| Formula | Space group | System | Method | Remark | Result |
|---|---|---|---|---|---|
| CuGa2AsTe2 | I-4m2 | - | HSE06 | - | atomic volume 26 Å^3/atom |
| tetragonal intermetallic Ca5Pt3 | I4/mcm, #140 | (211) slab | r2SCAN+rVV10 | perhaps lowered by a distortion | surface formation energy 0.9 J/m2 |
| Heusler ScPt2Al | - | - | r2SCAN | - | calculated bandgap energy 0.0 eV |
| ZnBe3Te4 | I-42m | - | HSE06 | - | calculated bandgap energy 2.8 eV |
| triclinic Bi16 Ge1 O40 S7 | P1, #1 | (1-10) slab | r2SCAN | - | surface formation energy 0.5 J/m2 |
| cubic cadmium manganese oxide (Cd15MnO16) | Im-3m, #229 | - | HSE06 | - | density 8.03 g/cm3; signed distance to the hull of all other phases (positive above) 14 meV/atom |
| Cd2SeS | P3m1 | - | r2SCAN+rVV10 | - | density 5.23 g/cm3; signed distance to the hull of all other phases (positive above) 7 meV/atom; cohesive energy 2.86 eV per atom |
| cubic scandium indium sulfide (Sc2InS4) | Fd-3m, #227 | - | r2SCAN | - | atomic volume 23 Å^3/atom |
| hexagonal intermetallic Mg5Tc2 | P6_3/mmc, #194 | - | r2SCAN | - | atomic volume 19 Å^3/atom |
| La7Pd3 | P63mc | dilute P solute | r2SCAN | - | enthalpy of solution of P substituting for Pd -3.28 eV; ΔH_sol(P on Pd site) at saturation 0.40 eV; change in supercell volume on replacing one palladium atom with phosphorus 0.6 Å³; P_Pd–vacancy binding energy 0.13 eV |
| monoclinic lithium copper fluoride (LiCu2F5) | C2/c, #15 | - | r2SCAN | - | Wulff-averaged surface energy 0.41 J/m2; percentage of total facet area from the dominant form in the equilibrium morphology 39 %; Wulff shape flatness 1.06; elongation of the crystal's equilibrium form 1.08; sphericity (Wulff construction) 0.93; formation energy of a 5-nanometer particle -2.080 eV per atom |
| 8H-silicon carbide | - | temperature: 300, carriers: holes, doping: 19 | r2SCAN | - | polar optical phonon (POP) fraction of intrinsic hole scattering at 300 K 38 %; Fröhlich scattering rate for holes in the pristine material at 300 K 1.6 per ps; hole deformation potential Ξh 4.2 eV; ion-clamped dielectric constant passed to AMSET 6.6; ε_static as supplied to AMSET 9.9; effective polar optical phonon energy 121 meV |